First-principles data

Calculations on atomic S on the Si-terminated (112) surface of tetragonal WSi2 (1.2 × 10¹⁴ S atoms/cm², lowest-energy position) with rev-vdW-DF2 yield a height of S above the clean surface's top atoms of 0.98 Å, a distance from S to the nearest Si of 2.18 Å, a distance from S to the nearest W of 2.56 Å and a Bader charge of S of -1.12 e.

Calculations on subsurface interstitial S under the Ni-terminated δ-Ni2Si(100) surface (axes b < a < c, 1.9 S atoms/nm², most stable site 2.15 to 4.3 Å deep) with rev-vdW-DF2 (remark: a host atom moved far off its site; metastable, as a structure with a displaced host atom lies over 1 eV lower) yield a height of S above the clean surface's top atoms of -4.77 Å, a distance from S to the nearest Ni of 2.06 Å and a Bader charge of S of -0.68 e.

Calculations on the atomic S adsorbate on the Ru(10-11) slab (1.5 × 10¹⁴ S atoms/cm², lowest-energy position) with rev-vdW-DF2 yield a height of S above the clean surface's top atoms of 1.28 Å, a distance from S to the nearest Ru of 2.37 Å and a Bader charge of S of -0.46 e.

With rev-vdW-DF2, we obtain for S at a subsurface interstitial site of Pd(100) (most stable subsurface site at depths of 2.15 to 4.3 Å, 1.6 S per nm²) a height of S above the clean surface's top atoms of -3.67 Å, a distance from S to the nearest Pd of 2.18 Å and a Bader charge of S of 0.03 e.